Computed values

DFT (PBEsol) gives the band of the O-H stretch of weakly hydrogen-bonded OH bonded to Si (the lower in wavenumber of 2 such; 3 modes per cell) at the reacting site before the step O-H* + Hf(OiPr)4 → O-Hf(OiPr)3* + iPrOH on α-cristobalite SiO2(101) with 4.9 single silanols per nm² (1.6 nm² cell) (remark: not checked against measurements; rough, from few k-points) an absolute IR intensity A per cell (E ∥ surface, both directions summed) of 1600 km/mol.

r2SCAN+rVV10 predicts that the band of the antisymmetric deformation of GeH3 bonded to Si (one mode per cell) at the reacting site after the step Ge2H6(g) → GeH3* + GeH3* (at neighbouring atoms of two dimers in one row (bare Si and bare Ge)) on Si(001)-(2×1) surface terminated with hydrogen except at the reaction site (A_cell = 2.4 nm²) (remark: not checked against measurements; the product may have lower forms) has an IR band intensity per simulation cell (electric field along the surface normal) of 1.7 km/mol.

rev-vdW-DF2 predicts that the band of the bend of NH bonded to Mo and N (mixed with the motion of the slab's own bonds; the lower in wavenumber of 2 such; 2 modes per cell) at the reacting site after the step N-MoF5* + N2H4 → N-MoF4(NHNH2)* + HF (earlier: MoF6 binds at N-H and loses F as HF; one surface proton had also moved) on NH2/NH-terminated β-Si3N4(0001) (6.0 NH2 nm⁻², 6.0 NH nm⁻²) (A_cell = 1.5 nm²) (remark: not checked against measurements; the product may have lower forms; less sure, as it couples to atoms that were held) has an IR band intensity per simulation cell (electric field along the surface normal) of 18 km/mol.

rev-vdW-DF2 gives the band of the antisymmetric N-C stretch of CH bonded to two C and N (mixed with the rock of CH3 bonded to C; C-C stretch of CH3 bonded to C; one mode per cell) at the reacting site after the step SiH3(NiPr2) → SiH3* + NiPr2* on clean Mo(110) surface (A_cell = 1.1 nm²) (remark: not checked against measurements; the product may have lower forms) an IR band intensity per simulation cell (electric field along the surface normal) of 0.0 km/mol.